DFT results

We ran the study of doping limits (r²SCAN+rVV10, against HSE06's band edges) on hexagonal Tl3VO4 [P6_3, no. 173] and found that its E_pin(p-type) − E_VBM is 0.43 eV and its n-type doping limit below the conduction band minimum is 0.32 eV.

We ran the study of doping limits (r²SCAN+rVV10, against HSE06's band edges) on monoclinic Pb2PtSn3O12 [P2/c, no. 13] and found that its E_pin(p-type) − E_VBM is 0.02 eV and its n-type doping limit below the conduction band minimum is -1.47 eV.

When monoclinic MgCd5Sn6As12 [C2, no. 5] is calculated with the study of doping limits (r²SCAN, against HSE06's band edges), the E_pin(p-type) − E_VBM is 0.09 eV and the n-type doping limit below the conduction band minimum is -0.76 eV.

When trigonal Y2O2Se [P-3m1, no. 164] is calculated with the study of doping limits (r²SCAN, against HSE06's band edges), the E_pin(p-type) − E_VBM is -0.51 eV and the n-type doping limit below the conduction band minimum is -0.65 eV.

When monoclinic BiWSbO6 [C2, no. 5] is calculated with the study of doping limits (r²SCAN, against HSE06's band edges), the E_pin(p-type) − E_VBM is 1.54 eV and the n-type doping limit below the conduction band minimum is 0.23 eV.

We ran the study of doping limits (r²SCAN+rVV10, against HSE06's band edges) on hexagonal InTe [P6_3/mmc, no. 194] and found that its E_pin(p-type) − E_VBM is -0.61 eV.

When rhombohedral GeSi3 [R-3m, no. 166] is calculated with the study of doping limits (r²SCAN, against HSE06's band edges), the E_pin(p-type) − E_VBM is -1.52 eV and the n-type doping limit below the conduction band minimum is -1.20 eV.

When hexagonal Mo2SeS3 [P6_3/mmc, no. 194] is calculated with the study of doping limits (r²SCAN+rVV10, against HSE06's band edges), the E_pin(p-type) − E_VBM is -1.24 eV and the n-type doping limit below the conduction band minimum is -1.08 eV.

We ran the study of doping limits (r²SCAN, against HSE06's band edges) on AlSi23C23N [Cm] and found that its E_pin(p-type) − E_VBM is 1.11 eV, its n-type doping limit below the conduction band minimum is 0.28 eV and its min(n-type doping limit below CBM, p-type doping limit above VBM) is 0.28 eV.

When trigonal TlPt2Se3 [P-3m1, no. 164] is calculated with the study of doping limits (r²SCAN, against HSE06's band edges), the E_pin(p-type) − E_VBM is -0.65 eV.

We ran the study of doping limits (r²SCAN, against HSE06's band edges) on monoclinic KBiO2 [C2/c, no. 15] and found that its E_pin(p-type) − E_VBM is 0.31 eV and its n-type doping limit below the conduction band minimum is -0.19 eV.

When tetragonal Mg2ZnO3 [I4/mmm, no. 139] is calculated with the study of doping limits (r²SCAN, against HSE06's band edges), the E_pin(p-type) − E_VBM is 0.24 eV and the n-type doping limit below the conduction band minimum is 0.83 eV.

When LuCuO2 [P63/mmc] is calculated with the study of doping limits (r²SCAN, against HSE06's band edges), the E_pin(p-type) − E_VBM is -0.22 eV.

When Y5Bi2InS12 [C2/c] is calculated with the study of doping limits (r²SCAN, against HSE06's band edges), the E_pin(p-type) − E_VBM is 0.23 eV, the n-type doping limit below the conduction band minimum is 0.27 eV and the larger of the n-type and p-type doping limits is 0.27 eV.

When rhombohedral Cd4TeS7 [R3, no. 146] is calculated with the study of doping limits (r²SCAN+rVV10, against HSE06's band edges), the E_pin(p-type) − E_VBM is 0.00 eV and the n-type doping limit below the conduction band minimum is 1.19 eV.

When tetragonal BaSrZrTiN4 [P4mm, no. 99] is calculated with the study of doping limits (r²SCAN, against HSE06's band edges), the E_pin(p-type) − E_VBM is 0.38 eV and the n-type doping limit below the conduction band minimum is -0.89 eV.